Simulation summary

With PBEsol+DMFT, we obtain for a (110) film of IrCo2Al (t ≈ 7 Å, outermost Al atoms replaced with Cu) a largest long-lived d-shell local moment in the paramagnetic state of 0.871 μB, a largest instantaneous d-shell moment m_inst of 1.643 μB and a m*/m_band of 1.870.
With PBEsol+DMFT, we obtain for MnFe2Si in Fm-3m a largest long-lived d-shell local moment in the paramagnetic state of 2.663 μB and a largest instantaneous d-shell moment m_inst of 3.010 μB.
Calculations on a neutral Sb-on-Ag antisite defect in V3Ag2SbS6 in P-62m (36-atom supercell) with PBEsol+DMFT yield a largest long-lived d-shell local moment in the paramagnetic state of 0.218 μB and a largest instantaneous d-shell moment m_inst of 1.817 μB.
With PBEsol+DMFT, we obtain for the (1 0 0) surface plane of Hf2CrSi2 in P4/mbm (9.6 Å thick) a largest long-lived d-shell local moment in the paramagnetic state of 2.855 μB and a largest instantaneous d-shell moment m_inst of 3.286 μB.
With PBEsol+DMFT, we obtain for Co8Fe4SiGe3 in Pm-3m a largest long-lived d-shell local moment in the paramagnetic state of 2.663 μB and a largest instantaneous d-shell moment m_inst of 2.845 μB.
Calculations on Y2Co3Ge in P63/mmc with PBEsol+DMFT yield a largest long-lived d-shell local moment in the paramagnetic state of 0.318 μB, a largest instantaneous d-shell moment m_inst of 1.476 μB and a m*/m_band of 1.510.
With PBEsol+DMFT, we obtain for SrNiPb3 in I4mm a largest long-lived d-shell local moment in the paramagnetic state of 0.039 μB, a largest instantaneous d-shell moment m_inst of 0.942 μB and a m*/m_band of 1.098.
Calculations on the (1 0 0) surface plane of FePt2Ni8 in C2/m (6.2 Å thick) with PBEsol+DMFT yield a largest long-lived d-shell local moment in the paramagnetic state of 2.612 μB and a largest instantaneous d-shell moment m_inst of 2.815 μB.
With PBEsol+DMFT, we obtain for NiAu4Ag in P4/mmm a largest long-lived d-shell local moment in the paramagnetic state of 0.379 μB, a largest instantaneous d-shell moment m_inst of 1.006 μB and a m*/m_band of 1.743.
With PBEsol+DMFT, we obtain for Li substituting for Pt (site 2 of 2) in D022 VPt3 in I4/mmm (1 in 24) a largest long-lived d-shell local moment in the paramagnetic state of 0.681 μB and a largest instantaneous d-shell moment m_inst of 1.992 μB.
With PBEsol+DMFT, we obtain for CaNbB4 in P6/mmm a largest long-lived d-shell local moment in the paramagnetic state of 0.041 μB, a largest instantaneous d-shell moment m_inst of 1.669 μB and a m*/m_band of 1.028.
With PBEsol+DMFT, we obtain for VMn2Al5 in I4/mmm a largest long-lived d-shell local moment in the paramagnetic state of 2.120 μB and a largest instantaneous d-shell moment m_inst of 2.663 μB.
With PBEsol+DMFT, we obtain for NiAg2Ir4 in Cm a largest long-lived d-shell local moment in the paramagnetic state of 0.152 μB, a largest instantaneous d-shell moment m_inst of 1.052 μB and a m*/m_band of 1.120.
With PBEsol+DMFT, we obtain for the (1 1 1) surface plane of L12 Mn3Sb in Pm-3m (4.3 Å thick) a largest long-lived d-shell local moment in the paramagnetic state of 3.528 μB and a largest instantaneous d-shell moment m_inst of 3.671 μB.
Calculations on a neutral Ge-on-Co antisite defect in CoNiZnGe in F-43m (32-atom supercell) with PBEsol+DMFT yield a largest long-lived d-shell local moment in the paramagnetic state of 0.305 μB and a largest instantaneous d-shell moment m_inst of 1.350 μB.
Calculations on the (010) surface of PtNi2 in C2/m (3.7 Å film) with PBEsol+DMFT yield a largest long-lived d-shell local moment in the paramagnetic state of 0.866 μB, a largest instantaneous d-shell moment m_inst of 1.061 μB and a m*/m_band of 3.939.